We ran r2SCAN+rVV10 on substitutional platinum on the cadmium site (Pt_Cd) in ordered Mg0.75Cd0.25Te [P-43m, No. 215] (chemically ordered alloy) (remark: the spin is unsure) and found that its number of unpaired electrons per defect of charge -1 is 1, its number of unpaired electrons per defect of charge -2 is 0.0 and its local magnetic moment on the Pt atom in charge state -1, within its PAW sphere is 0.48 Bohr magnetons.